First-principles data

[RPBE on rescaled r2SCAN geometries] CW (space group P6̄m2), interstitial P (Pᵢ) diffusion, resting state: P_C + kicked-out C (remark: not checked against measurements; the small cell strains the interstitial, raising its energy; the small cell strains the saddle, raising its energy; the barrier within one plane is at rougher settings; one hop wasn't confirmed by a DFT saddle, so a barrier may be higher): migration barrier for diffusion within the (001) plane (without zero-point energy) = 2.15 eV, migration barrier for diffusion within the (001) plane (with zero-point energy from r2SCAN) = 2.13 eV
[r2SCAN+rVV10 on rescaled r2SCAN geometries] Si₂Ta (space group P6₂22), interstitial B (Bᵢ) diffusion (remark: not checked against measurements; by separate channels that join only at a higher energy): migration barrier for diffusion within the (001) plane (without zero-point energy) = 2.06 eV, migration barrier for diffusion within the (001) plane (with zero-point energy from r2SCAN) = 2.03 eV
[DFT (r2SCAN)] Al₃Ti (space group I4/mmm), interstitial Br (Brᵢ) diffusion, resting state: Br_Al + kicked-out Al (remark: not checked against measurements): migration barrier for diffusion within the (001) plane (without zero-point energy) = 1.13 eV, migration barrier for diffusion within the (001) plane (with zero-point energy) = 1.13 eV